Relaxed structures from a DFT study of interstitial Mn at the Lomer edge dislocation in Si (Fd-3m)

They can include metastable forms and reference structures, such as a clean host or a free molecule. Learned potentials proposed many of the starting structures, and made any amorphous part.

The defect in the dipole's cell (MnSi560, charge +3, net moment 4.2 μB), relaxed in r2SCAN:
561
Lattice="19.118 -19.3038 -1.9265 19.1181 19.3038 1.9234 0 0 15.3992" pbc="T T T"
Si 19.208 -17.248 -0.002
Si 21.221 -15.862 -0.002
Si 17.407 -15.831 -0.002
Si 15.895 -11.677 -0.002
Si 19.63 -11.736 -0.002
Si 23.469 -11.73 -0.002
Si 12.128 -11.548 -0.002
Si 25.449 -10.367 -0.003
Si 10.196 -10.286 -0.001
Si 14.054 -10.287 -0.002
Si 17.785 -10.316 -0.002
Si 21.552 -10.342 -0.003
Si 8.269 -6.47 0
Si 12.11 -6.469 -0.001
Si 15.82 -6.306 -0.003
Si 19.523 -6.193 -0.003
Si 23.388 -6.168 -0.003
Si 27.346 -6.038 -0.002
Si 31.278 -6.039 -0.002
Si 10.191 -5.234 0
Si 6.487 -5.02 0
Si 13.895 -5.018 -0.002
Si 17.575 -4.811 -0.003
Si 21.389 -4.805 -0.005
Si 25.285 -4.746 -0.014
Si 33.34 -4.747 -0.014
Si 29.312 -4.574 -0.029
Si 8.997 -1.241 -0.001
Si 11.378 -1.242 0
Si 5.412 -0.764 0
Si 14.965 -0.762 -0.002
Si 1.546 -0.71 -0.001
Si 18.836 -0.709 -0.003
Si 22.707 -0.671 -0.007
Si 35.919 -0.672 -0.007
Si 26.635 -0.54 -0.019
Si 31.994 -0.541 -0.019
Si 18.858 -18.589 1.924
Si 17.587 -14.48 1.925
Si 21.398 -14.493 1.923
Si 19.537 -13.102 1.923
Si 23.398 -13.132 1.923
Si 15.834 -12.987 1.925
Si 10.191 -9.008 1.924
Si 14.049 -9.006 1.924
Si 17.781 -8.981 1.923
Si 21.549 -8.953 1.923
Si 25.447 -8.933 1.923
Si 29.311 -8.928 1.923
Si 8.26 -7.743 1.925
Si 12.126 -7.742 1.924
Si 15.894 -7.618 1.923
Si 19.626 -7.559 1.922
Si 23.468 -7.568 1.922
Si 27.376 -7.484 1.923
Si 10.188 -3.99 1.925
Si 6.58 -3.72 1.926
Si 13.795 -3.719 1.923
Si 17.376 -3.457 1.922
Si 21.199 -3.442 1.922
Si 25.115 -3.373 1.922
Si 33.51 -3.376 1.923
Si 29.313 -3.143 1.922
Si 8.5 -2.474 1.925
Si 11.876 -2.473 1.925
Si 4.985 -2.094 1.926
Si 15.394 -2.092 1.923
Si 19.19 -2.049 1.923
Si 23.035 -2.015 1.923
Si 35.589 -2.016 1.922
Si 26.988 -1.89 1.922
Si 31.639 -1.89 1.922
Mn 29.317 -0.347 1.921
Si 7.938 1.898 1.925
Si 12.441 1.897 1.924
Si 3.941 2.023 1.925
Si 16.44 2.021 1.924
Si 20.296 2.053 1.923
Si 24.086 2.109 1.923
Si 34.542 2.111 1.921
Si 27.61 2.516 1.922
Si 31.018 2.517 1.921
Si 10.189 3.114 1.924
Si 6.044 3.347 1.924
Si 14.336 3.345 1.925
Si 18.283 3.438 1.925
Si 22.102 3.47 1.924
Si 25.674 3.741 1.922
Si 32.955 3.742 1.921
Si 29.314 4.012 1.922
Si 8.256 7.485 1.924
Si 12.128 7.484 1.924
Si 16.034 7.571 1.925
Si 19.874 7.564 1.925
Si 23.61 7.625 1.923
Si 27.378 7.755 1.922
Si 10.192 8.927 1.924
Si 14.053 8.935 1.924
Si 17.951 8.957 1.925
Si 21.72 8.985 1.924
Si 25.454 9.015 1.923
Si 23.679 12.995 1.924
Si 16.118 13.133 1.924
Si 19.979 13.107 1.924
Si 18.115 14.496 1.922
Si 21.927 14.489 1.924
Si 21.22 -15.863 3.848
Si 17.401 -15.836 3.849
Si 15.896 -11.676 3.85
Si 19.63 -11.736 3.849
Si 23.469 -11.73 3.848
Si 25.449 -10.367 3.848
Si 10.196 -10.287 3.85
Si 14.053 -10.289 3.849
Si 17.785 -10.316 3.848
Si 21.552 -10.342 3.848
Si 12.11 -6.469 3.849
Si 15.82 -6.307 3.848
Si 19.523 -6.194 3.848
Si 23.388 -6.169 3.848
Si 27.347 -6.038 3.847
Si 31.279 -6.039 3.847
Si 13.895 -5.018 3.849
Si 17.575 -4.811 3.848
Si 21.389 -4.806 3.85
Si 8.997 -1.241 3.85
Si 11.378 -1.241 3.85
Si 14.965 -0.762 3.848
Si 18.836 -0.709 3.849
Si 7.543 0.55 3.85
Si 12.835 0.549 3.849
Si 16.777 0.671 3.849
Si 20.649 0.714 3.849
Si 24.5 0.781 3.847
Si 34.129 0.783 3.845
Si 28.097 1.269 3.841
Si 30.531 1.268 3.84
Si 10.191 4.574 3.849
Si 6.17 4.743 3.849
Si 14.213 4.741 3.85
Si 18.104 4.807 3.85
Si 29.314 5.255 3.847
Si 8.23 6.038 3.849
Si 12.151 6.037 3.849
Si 16.104 6.169 3.85
Si 27.389 6.482 3.848
Si 31.24 6.482 3.847
Si 17.955 10.347 3.85
Si 21.722 10.32 3.849
Si 25.453 10.297 3.849
Si 14.058 10.369 3.849
Si 16.036 11.733 3.849
Si 19.877 11.742 3.849
Si 23.61 11.683 3.849
Si 12.128 11.818 3.849
Si 22.121 15.843 3.849
Si 18.304 15.86 3.849
Si 20.313 17.254 3.849
Si 19.206 -17.249 3.85
Si 12.127 -11.551 3.85
Si 8.269 -6.47 3.85
Si 10.191 -5.234 3.85
Si 6.487 -5.02 3.851
Si 25.285 -4.746 3.859
Si 33.34 -4.748 3.859
Si 29.313 -4.574 3.874
Si 5.411 -0.763 3.85
Si 1.546 -0.71 3.851
Si 22.707 -0.672 3.851
Si 35.918 -0.672 3.851
Si 26.635 -0.541 3.863
Si 31.993 -0.541 3.863
Si 3.606 0.672 3.85
Si 21.919 4.82 3.851
Si 25.606 5.031 3.852
Si 33.021 5.033 3.852
Si 19.968 6.198 3.85
Si 23.675 6.314 3.85
Si 18.856 -18.592 5.774
Si 17.585 -14.483 5.774
Si 21.398 -14.493 5.773
Si 19.536 -13.103 5.773
Si 23.397 -13.132 5.773
Si 15.828 -12.995 5.77
Si 10.192 -9.009 5.775
Si 14.048 -9.007 5.774
Si 17.78 -8.982 5.774
Si 21.549 -8.953 5.772
Si 25.447 -8.932 5.772
Si 29.311 -8.927 5.773
Si 8.261 -7.744 5.776
Si 12.126 -7.743 5.774
Si 15.893 -7.619 5.773
Si 19.625 -7.56 5.774
Si 23.468 -7.568 5.774
Si 27.376 -7.483 5.776
Si 10.188 -3.99 5.774
Si 6.58 -3.72 5.775
Si 13.795 -3.718 5.773
Si 17.377 -3.456 5.772
Si 21.205 -3.435 5.773
Si 25.154 -3.338 5.774
Si 33.472 -3.34 5.775
Si 29.314 -3.104 5.784
Si 8.5 -2.473 5.775
Si 11.876 -2.473 5.775
Si 4.985 -2.094 5.776
Si 15.394 -2.092 5.773
Si 19.191 -2.049 5.774
Si 23.048 -2.02 5.776
Si 35.576 -2.021 5.776
Si 27.058 -1.899 5.782
Si 31.568 -1.9 5.782
Si 7.938 1.898 5.774
Si 12.441 1.897 5.774
Si 3.941 2.023 5.775
Si 16.44 2.022 5.774
Si 20.298 2.053 5.775
Si 24.092 2.099 5.781
Si 34.536 2.101 5.779
Si 27.633 2.486 5.807
Si 30.996 2.486 5.806
Si 10.189 3.114 5.774
Si 6.044 3.347 5.774
Si 14.336 3.344 5.775
Si 18.284 3.437 5.775
Si 22.109 3.464 5.775
Si 25.696 3.716 5.767
Si 32.932 3.717 5.766
Si 29.315 4.002 5.765
Si 8.256 7.485 5.774
Si 12.128 7.484 5.774
Si 16.034 7.571 5.775
Si 19.874 7.564 5.775
Si 23.609 7.625 5.775
Si 27.379 7.752 5.774
Si 10.192 8.927 5.775
Si 14.053 8.935 5.775
Si 17.951 8.957 5.775
Si 21.719 8.985 5.775
Si 25.455 9.013 5.774
Si 23.679 12.994 5.775
Si 16.118 13.132 5.775
Si 19.979 13.107 5.775
Si 18.115 14.496 5.777
Si 21.927 14.489 5.775
Si 19.206 -17.248 7.698
Si 21.22 -15.863 7.698
Si 17.398 -15.841 7.697
Si 15.89 -11.684 7.697
Si 19.629 -11.737 7.697
Si 23.469 -11.73 7.697
Si 12.126 -11.557 7.698
Si 25.449 -10.366 7.698
Si 10.196 -10.291 7.699
Si 14.051 -10.293 7.698
Si 17.781 -10.321 7.697
Si 21.552 -10.342 7.698
Si 8.269 -6.469 7.699
Si 12.11 -6.469 7.698
Si 15.82 -6.306 7.697
Si 19.524 -6.192 7.697
Si 23.392 -6.163 7.696
Si 27.348 -6.033 7.698
Si 31.277 -6.034 7.698
Si 10.191 -5.234 7.699
Si 6.487 -5.02 7.7
Si 13.895 -5.018 7.698
Si 17.575 -4.81 7.697
Si 21.391 -4.805 7.698
Si 25.287 -4.739 7.698
Si 33.337 -4.741 7.699
Si 29.312 -4.575 7.703
Si 8.998 -1.241 7.699
Si 11.378 -1.241 7.7
Si 5.412 -0.763 7.7
Si 14.965 -0.762 7.698
Si 1.546 -0.709 7.7
Si 18.837 -0.708 7.698
Si 22.71 -0.668 7.7
Si 35.915 -0.668 7.699
Si 26.651 -0.546 7.702
Si 31.977 -0.547 7.702
Si 7.543 0.55 7.7
Si 12.835 0.549 7.699
Si 3.605 0.671 7.7
Si 16.777 0.67 7.699
Si 20.651 0.711 7.699
Si 24.521 0.763 7.701
Si 34.108 0.765 7.699
Si 28.125 1.227 7.711
Si 30.504 1.227 7.71
Si 10.191 4.574 7.699
Si 6.169 4.744 7.699
Si 14.213 4.742 7.7
Si 18.104 4.807 7.7
Si 21.921 4.817 7.7
Si 25.61 5.019 7.696
Si 33.016 5.021 7.695
Si 29.314 5.239 7.701
Si 8.23 6.038 7.699
Si 12.151 6.037 7.699
Si 16.104 6.169 7.7
Si 19.97 6.196 7.7
Si 23.68 6.307 7.696
Si 27.391 6.472 7.695
Si 31.237 6.472 7.695
Si 17.956 10.347 7.7
Si 21.723 10.319 7.701
Si 25.454 10.295 7.699
Si 14.057 10.37 7.699
Si 16.036 11.733 7.701
Si 19.878 11.741 7.701
Si 23.61 11.682 7.7
Si 12.128 11.82 7.702
Si 22.12 15.845 7.699
Si 18.298 15.866 7.7
Si 20.311 17.253 7.699
Si 18.856 -18.592 9.622
Si 17.585 -14.483 9.621
Si 21.398 -14.493 9.622
Si 19.536 -13.103 9.622
Si 23.398 -13.131 9.622
Si 15.828 -12.995 9.625
Si 10.192 -9.009 9.622
Si 14.048 -9.007 9.621
Si 17.78 -8.982 9.62
Si 21.55 -8.951 9.622
Si 25.447 -8.931 9.622
Si 29.311 -8.925 9.622
Si 8.261 -7.744 9.624
Si 12.126 -7.743 9.623
Si 15.894 -7.619 9.622
Si 19.625 -7.559 9.621
Si 23.469 -7.565 9.622
Si 27.375 -7.482 9.622
Si 10.188 -3.99 9.624
Si 6.58 -3.72 9.625
Si 13.795 -3.718 9.623
Si 17.377 -3.456 9.621
Si 21.206 -3.435 9.622
Si 25.155 -3.342 9.622
Si 33.471 -3.344 9.622
Si 29.314 -3.108 9.622
Si 8.501 -2.474 9.624
Si 11.876 -2.473 9.624
Si 4.985 -2.094 9.625
Si 15.394 -2.092 9.623
Si 19.192 -2.049 9.623
Si 23.05 -2.021 9.622
Si 35.575 -2.022 9.622
Si 27.054 -1.902 9.622
Si 31.573 -1.902 9.622
Si 7.938 1.898 9.624
Si 12.441 1.897 9.624
Si 3.941 2.023 9.625
Si 16.44 2.022 9.624
Si 20.298 2.053 9.623
Si 24.096 2.098 9.622
Si 34.531 2.1 9.621
Si 27.62 2.481 9.622
Si 31.009 2.481 9.621
Si 10.189 3.114 9.624
Si 6.044 3.347 9.624
Si 14.336 3.344 9.625
Si 18.284 3.437 9.625
Si 22.112 3.46 9.624
Si 25.697 3.719 9.622
Si 32.932 3.72 9.621
Si 29.315 3.987 9.621
Si 8.256 7.486 9.624
Si 12.128 7.485 9.624
Si 16.034 7.571 9.624
Si 19.875 7.563 9.624
Si 23.614 7.618 9.623
Si 27.38 7.746 9.622
Si 10.192 8.928 9.625
Si 14.053 8.936 9.624
Si 17.951 8.958 9.625
Si 21.723 8.981 9.624
Si 25.457 9.009 9.623
Si 23.679 12.995 9.624
Si 16.113 13.138 9.623
Si 19.977 13.109 9.624
Si 18.113 14.497 9.624
Si 21.927 14.49 9.624
Si 19.206 -17.249 11.546
Si 21.22 -15.863 11.547
Si 17.401 -15.836 11.546
Si 15.896 -11.676 11.545
Si 19.63 -11.736 11.546
Si 23.469 -11.729 11.547
Si 12.127 -11.551 11.545
Si 25.449 -10.366 11.547
Si 10.196 -10.287 11.547
Si 14.053 -10.289 11.547
Si 17.785 -10.316 11.546
Si 21.553 -10.341 11.546
Si 8.269 -6.47 11.549
Si 12.11 -6.469 11.547
Si 15.82 -6.306 11.546
Si 19.524 -6.193 11.546
Si 23.392 -6.164 11.547
Si 27.348 -6.033 11.546
Si 31.277 -6.034 11.547
Si 10.191 -5.234 11.549
Si 6.487 -5.02 11.55
Si 13.895 -5.018 11.548
Si 17.575 -4.811 11.546
Si 21.39 -4.805 11.546
Si 25.287 -4.739 11.546
Si 33.338 -4.741 11.546
Si 29.312 -4.575 11.541
Si 8.998 -1.241 11.549
Si 11.378 -1.241 11.549
Si 5.412 -0.763 11.55
Si 14.965 -0.762 11.547
Si 1.546 -0.709 11.549
Si 18.837 -0.708 11.547
Si 22.711 -0.668 11.545
Si 35.915 -0.668 11.544
Si 26.651 -0.546 11.542
Si 31.977 -0.546 11.542
Si 7.543 0.55 11.549
Si 12.835 0.549 11.549
Si 3.606 0.671 11.55
Si 16.777 0.67 11.549
Si 20.651 0.711 11.547
Si 24.521 0.763 11.545
Si 34.108 0.765 11.543
Si 28.125 1.228 11.533
Si 30.504 1.228 11.533
Si 10.191 4.575 11.549
Si 6.17 4.744 11.549
Si 14.213 4.742 11.549
Si 18.104 4.807 11.549
Si 21.921 4.817 11.547
Si 25.61 5.019 11.548
Si 33.017 5.021 11.547
Si 29.314 5.24 11.541
Si 8.23 6.039 11.549
Si 12.151 6.037 11.549
Si 16.104 6.169 11.549
Si 19.97 6.196 11.549
Si 27.392 6.472 11.548
Si 31.238 6.472 11.548
Si 17.954 10.349 11.549
Si 21.722 10.32 11.547
Si 25.454 10.296 11.546
Si 14.057 10.371 11.549
Si 16.035 11.736 11.549
Si 19.877 11.742 11.548
Si 23.61 11.683 11.548
Si 12.13 11.821 11.549
Si 22.12 15.845 11.549
Si 18.297 15.867 11.549
Si 20.311 17.252 11.548
Si 23.68 6.307 11.551
Si 27.633 2.487 13.437
Si 30.997 2.486 13.437
Si 18.858 -18.589 13.472
Si 17.587 -14.48 13.47
Si 21.398 -14.493 13.472
Si 19.537 -13.101 13.471
Si 23.398 -13.131 13.472
Si 15.834 -12.987 13.47
Si 10.192 -9.008 13.472
Si 14.049 -9.005 13.471
Si 17.781 -8.981 13.471
Si 21.549 -8.953 13.472
Si 25.447 -8.932 13.473
Si 29.311 -8.927 13.472
Si 8.261 -7.743 13.474
Si 12.126 -7.742 13.473
Si 15.894 -7.618 13.472
Si 19.626 -7.559 13.471
Si 23.468 -7.568 13.47
Si 27.376 -7.483 13.469
Si 10.188 -3.99 13.474
Si 6.581 -3.72 13.475
Si 13.795 -3.719 13.472
Si 17.377 -3.456 13.471
Si 21.205 -3.436 13.47
Si 25.154 -3.338 13.469
Si 33.472 -3.34 13.47
Si 29.314 -3.103 13.461
Si 8.501 -2.474 13.474
Si 11.876 -2.473 13.474
Si 4.985 -2.095 13.475
Si 15.394 -2.092 13.472
Si 19.191 -2.049 13.472
Si 23.048 -2.02 13.468
Si 35.576 -2.021 13.468
Si 27.059 -1.899 13.463
Si 31.568 -1.899 13.462
Si 7.938 1.898 13.474
Si 12.441 1.897 13.474
Si 3.941 2.023 13.474
Si 16.44 2.022 13.473
Si 20.298 2.053 13.471
Si 24.092 2.099 13.464
Si 34.536 2.102 13.463
Si 10.189 3.114 13.474
Si 6.044 3.347 13.474
Si 14.336 3.344 13.474
Si 18.284 3.438 13.474
Si 22.109 3.464 13.473
Si 25.696 3.716 13.477
Si 32.933 3.717 13.476
Si 29.316 4.002 13.478
Si 8.256 7.486 13.474
Si 12.128 7.485 13.474
Si 16.033 7.571 13.474
Si 19.874 7.564 13.473
Si 23.609 7.626 13.471
Si 27.379 7.752 13.469
Si 10.192 8.928 13.473
Si 14.053 8.936 13.473
Si 17.95 8.958 13.473
Si 21.719 8.986 13.473
Si 25.455 9.013 13.472
Si 23.679 12.995 13.473
Si 16.114 13.137 13.474
Si 19.978 13.108 13.473
Si 18.114 14.497 13.473
Si 21.927 14.489 13.473
Si 7.543 0.549 15.399
Si 12.835 0.549 15.399
Si 3.606 0.672 15.399
Si 16.777 0.671 15.398
Si 20.649 0.714 15.397
Si 24.5 0.782 15.399
Si 34.13 0.784 15.397
Si 28.098 1.269 15.403
Si 30.533 1.269 15.402
Si 10.191 4.574 15.399
Si 6.17 4.744 15.398
Si 14.213 4.741 15.399
Si 18.104 4.807 15.398
Si 21.919 4.82 15.396
Si 25.606 5.032 15.391
Si 33.021 5.033 15.39
Si 29.314 5.255 15.395
Si 8.23 6.038 15.398
Si 12.151 6.037 15.398
Si 16.103 6.169 15.399
Si 19.968 6.198 15.398
Si 23.674 6.315 15.396
Si 27.389 6.482 15.396
Si 31.24 6.482 15.396
Si 17.955 10.347 15.399
Si 21.722 10.32 15.398
Si 25.453 10.297 15.397
Si 14.057 10.37 15.399
Si 16.036 11.733 15.397
Si 19.877 11.741 15.398
Si 23.61 11.683 15.398
Si 12.128 11.82 15.396
Si 22.12 15.844 15.398
Si 18.298 15.866 15.397
Si 20.311 17.252 15.397
